Computed values

Task: estimate the r²SCAN+D4 result for Mg2Cd2STe3(010) surface [Cm] (11.1 Å thick film).
Answer: computed bandgap 2.34 eV

Q: What does r²SCAN+SOC give for a P substitutional on S (P(S)) in Ag2CuSbS4 [I-42m] (1 of 16 replaced)?
A: The N(E) within ~0.4 eV of EF is 0.249 states/eV per atom.

Q: What does GGA-PBEsol give for CrSi [P4/nmm]?
A: The N(E) within ~0.4 eV of EF is 0.461 states/eV per atom.

Task: estimate the MS1 result for Fr2ScAgCl6 [Fm-3m].
Answer: harmonic mean of the directional hole effective masses 1.071 m_e

Q: What does PET-OMat-S (machine-learned potential) give for ScCoBN [P4/nmm]?
A: The lowest zone-center optical phonon frequency (negative if imaginary) is 163.8 cm⁻¹.

Task: estimate the HSE result for FeRh2Al8(001) surface [Immm] (10.7 Å thick film) (remark: not the ground state).
Answer: computed bandgap 0.00 eV

Q: What does TM give for La5SiTe4(110) surface [I4/m] (14.2 Å thick film)?
A: The N(E) within ~0.2 eV of EF is 0.578 states/eV per atom.

Task: estimate the rVV10 result for PbMn2I6 [C2/m].
Answer: K0 19 GPa